Q: What does r2SCAN meta-GGA give for TaWRu3Co3 (P4mm) (+0.75% biaxial strain in the (001) plane)?
A: The (001) out-of-plane strain is -0.820 %.

Q: What does DFT (PBEsol) give for chalcopyrite-type NaPN₂ (-2.4% biaxial strain in the (001) plane)?
A: The (001) out-of-plane strain is 3.079 %.

Q: What does DFT (PBEsol) give for AgGaSn (I4mm) (+2% biaxial strain in the (001) plane)?
A: The (001) out-of-plane strain is -3.035 %.

Task: estimate the DFT (PBE) result for CuInGeS₄ (I4̄) (+1.2% biaxial strain in the (001) plane).
Answer: (001) out-of-plane strain -1.373 %

Task: estimate the r2SCAN meta-GGA result for ThPt₂Si₂ (P4/nmm) (-3% biaxial strain in the (001) plane).
Answer: (001) out-of-plane strain 3.898 %

Task: estimate the DFT (PBE) result for Sc₃InAl₂N₆ (P4mm) (+1.6% biaxial strain in the (001) plane).
Answer: (001) out-of-plane strain -1.216 %

Task: estimate the DFT (PBE) result for Sr₂TiRuO₆ (I4/m) (+2.4% biaxial strain in the (001) plane).
Answer: (001) out-of-plane strain -1.596 %

Q: What does DFT (PBEsol) give for C3Si (P-4m2) (-2% biaxial strain in the (001) plane)?
A: The (001) out-of-plane strain is 0.836 %.

Task: estimate the r2SCAN+D3(BJ) result for WSe3 (P4/ncc) (-1% biaxial strain in the (001) plane).
Answer: (001) out-of-plane strain 1.135 %

Q: What does DFT (PBEsol) give for KLaTi₂O₆ (P4/mmm) (+2.4% biaxial strain in the (001) plane)?
A: The (001) out-of-plane strain is -1.490 %.

Q: What does DFT (PBE) give for cuprostibite (dicopper antimonide) (+0.75% biaxial strain in the (001) plane)?
A: The (001) out-of-plane strain is -0.648 %.

Task: estimate the r2SCAN meta-GGA result for LaRh₂As₂ (P4/nmm) (+0.75% biaxial strain in the (001) plane).
Answer: (001) out-of-plane strain -0.849 %

Task: estimate the DFT-LDA result for chromium(III) nitride (I4/mmm) (+1.2% biaxial strain in the (001) plane).
Answer: (001) out-of-plane strain -0.367 %

Q: What does DFT-LDA give for Ga₅P₂As₃ (I4̄m2) (-1.6% biaxial strain in the (001) plane)?
A: The (001) out-of-plane strain is 1.456 %.

Task: estimate the DFT (PBEsol) result for TiNiSi₂ (P4/mmm) (-1% biaxial strain in the (001) plane).
Answer: (001) out-of-plane strain 0.856 %

Task: estimate the DFT (PBE) result for Ta₄C₅ (I4/m) (-1% biaxial strain in the (001) plane).
Answer: (001) out-of-plane strain 0.414 %

Q: What does DFT (PBEsol) give for AuTlTe₂ (I4̄m2) (-0.75% biaxial strain in the (001) plane)?
A: The (001) out-of-plane strain is 0.822 %.

Q: What does r2SCAN meta-GGA give for KIn₂CSb (P4mm) (+3% biaxial strain in the (001) plane)?
A: The (001) out-of-plane strain is -3.454 %.

Q: What does DFT (PBEsol) give for Ga₅P₂As₂Sb (I4̄m2) (+3.6% biaxial strain in the (001) plane)?
A: The (001) out-of-plane strain is -3.402 %.

Q: What does DFT (PBEsol) give for Zn₂SSe (P4̄m2) (-1.6% biaxial strain in the (001) plane)?
A: The (001) out-of-plane strain is 1.885 %.

Task: estimate the DFT (PBE) result for SnSiGe₂ (P4̄m2) (+2% biaxial strain in the (001) plane).
Answer: (001) out-of-plane strain -1.594 %

Q: What does DFT (PBE) give for NaSr₂LaTi₄O₁₂ (P4̄2m) (+1.6% biaxial strain in the (001) plane)?
A: The (001) out-of-plane strain is -1.061 %.

Q: What does DFT (PBEsol) give for Hf₄CN (I4̄m2) (-0.75% biaxial strain in the (001) plane)?
A: The (001) out-of-plane strain is 0.494 %.

Q: What does DFT (PBEsol) give for Fe₂Pt₃Ni₃ (P4mm) (-0.75% biaxial strain in the (001) plane)?
A: The (001) out-of-plane strain is 0.953 %.

Task: estimate the DFT (PBEsol) result for anatase-type zirconium(IV) oxide (I4₁/amd) (+1% biaxial strain in the (001) plane).
Answer: (001) out-of-plane strain -1.267 %

Task: estimate the r2SCAN meta-GGA result for Rh₃PtNi₂Al₆ (P4mm) (-0.75% biaxial strain in the (001) plane).
Answer: (001) out-of-plane strain 1.235 %

Task: estimate the DFT (PBEsol) result for K₂MgH₄ (I4/mmm) (+2.4% biaxial strain in the (001) plane).
Answer: (001) out-of-plane strain -1.232 %

Task: estimate the r2SCAN meta-GGA result for tetragonal dimolybdenum boride (-1% biaxial strain in the (001) plane).
Answer: (001) out-of-plane strain 0.907 %

Task: estimate the DFT-LDA result for La2AuCoSb4 (P-4m2) (+1.5% biaxial strain in the (001) plane).
Answer: (001) out-of-plane strain -2.005 %

Task: estimate the DFT (PBEsol) result for zircon-type ZrSiO₄ (+0.75% biaxial strain in the (001) plane).
Answer: (001) out-of-plane strain -0.466 %

Q: What does PBE+D3(BJ) give for tetragonal tin(II) oxide (+2.4% biaxial strain in the (001) plane)?
A: The (001) out-of-plane strain is -1.717 %.

Q: What does DFT (PBE) give for Cu₂InGaSe₄ (I4̄) (-2% biaxial strain in the (001) plane)?
A: The (001) out-of-plane strain is 2.471 %.